Computed values

According to ωB97M-V//r²SCAN+rVV10, the etch step (*O)SiF3 + HCl(g) + H2O(g) → *OH + H2O(g) + SiClF3(g) (HCl breaking the last Si-O back bond, with H2O as the proton's relay; once the site has reacted with 2 HF) on amorphous SiO2 with 4.1 OH per nm² (at a site where one Si atom starts bonded to F at 1.56, F at 1.57, F at 1.57, O at 1.60 Å, 1.45 nm² cell) (remark: not checked against measurements; a proton is already shared or passed in the adsorbed state; one patch of a glass that a learned potential made; one site of one small amorphous model; the surface is metastable, as it has a lower form) has a co-adsorption energy of both molecules before reaction (negative if bound) of -0.89 eV.